Calculated properties

ωB97M-V//ωB97X-D3(BJ) predicts that the gas-phase dissociation Ir(EtCp)(C2H4)⁻ → Ir(C2H4) + EtCp⁻ (remark: not checked against measurements) has a fragmentation energy at 0 K of 3.14 eV.
ωB97M-V//ωB97X-D3(BJ) predicts that the gas-phase dissociation BH2(iPr)⁺ → BH(iPr)⁺ (rearranged) + H (remark: not checked against measurements) has a fragmentation energy at 0 K of 1.45 eV.
ωB97M-V//ωB97X-D3(BJ) gives gas-phase CF$_{3}$ elimination from Zn(CF$_{3}$)⁺ leaving bare Zn⁺ (remark: not checked against measurements) a fragmentation energy at 0 K of 1.97 eV.
ωB97M-V//ωB97X-D3(BJ) gives ZrCl$_{2}$(OH)$_{2}$⁺ → ZrCl(OH)$_{2}$⁺ + Cl (gas phase) (remark: not checked against measurements) a fragmentation energy at 0 K of 1.40 eV.
ωB97M-V//ωB97X-D3(BJ) gives the gas-phase dissociation AlMeBr⁻ → AlMe + Br⁻ (remark: not checked against measurements) a fragmentation energy at 0 K of 1.23 eV.
ωB97M-V//ωB97X-D3(BJ) gives the gas-phase dissociation Si(SiH3)Cl⁻ → SiCl + SiH3⁻ (remark: not checked against measurements) a fragmentation energy at 0 K of 2.59 eV.
ωB97M-V//ωB97X-D3(BJ) gives the gas-phase dissociation Ti(OMe)4(OH2)⁻ (in loosely held pieces) → Ti(OMe)4⁻ + H2O (remark: not checked against measurements) a fragmentation energy at 0 K of 0.52 eV.
ωB97M-V//ωB97X-D3(BJ) gives the gas-phase dissociation C2H3⁻ → CH2⁻ + CH (parent molecule: vinyl radical) (remark: not checked against measurements) a fragmentation energy at 0 K of 7.10 eV.
ωB97M-V//ωB97X-D3(BJ) gives ZnCl(NSi$_{2}$H$_{6}$)⁺ → Zn(NSi$_{2}$H$_{6}$)⁺ + Cl (gas phase) (remark: not checked against measurements) a fragmentation energy at 0 K of 3.52 eV.
ωB97M-V//ωB97X-D3(BJ) gives the gas-phase dissociation NiPr⁺ (rearranged) → CH3CHN⁺ (rearranged) + CH3 (parent molecule: isopropylnitrene) (remark: not checked against measurements) a fragmentation energy at 0 K of 0.89 eV.
ωB97M-V//ωB97X-D3(BJ) gives the gas-phase dissociation HfCp(NMe2)3⁺ → HfCp(NMe2)2 + NMe2⁺ (remark: not checked against measurements; a ground state's spin is unsure; the ion is taken intact, though it has a lower isomer) a fragmentation energy at 0 K of 5.98 eV.
ωB97M-V//ωB97X-D3(BJ) predicts that the gas-phase dissociation Mo(PhEt)⁻ → Mo⁻ + PhEt (PhEt: ethylbenzene) (remark: not checked against measurements) has a fragmentation energy at 0 K of 0.99 eV.
ωB97M-V//ωB97X-D3(BJ) predicts that bond cleavage in isolated GaH(NH$_{2}$)$_{2}$⁻ giving GaH(NH$_{2}$)⁻ + NH$_{2}$ (remark: not checked against measurements; the ion is at best metastable) has a fragmentation energy at 0 K of 2.30 eV.
ωB97M-V//ωB97X-D3(BJ) gives the gas-phase dissociation GeMe2F⁺ → GeMeF + CH3⁺ (remark: not checked against measurements) a fragmentation energy at 0 K of 4.33 eV.
ωB97M-V//ωB97X-D3(BJ) gives the gas-phase dissociation WH2F⁻ → WHF⁻ + H (remark: not checked against measurements; a ground state's spin is unsure) a fragmentation energy at 0 K of 2.82 eV.
ωB97M-V//ωB97X-D3(BJ) gives the gas-phase dissociation CH3CHFCH3⁺ → iPr⁺ + F (parent molecule: 2-fluoropropane) (remark: not checked against measurements) a fragmentation energy at 0 K of 1.39 eV.